First-principles data

[GFN1-xTB (tight binding)] SnSi4C5 in P3m1, #156: directional harmonic mean hole mass ⟨1/mh*⟩⁻¹ = 1.355 m_e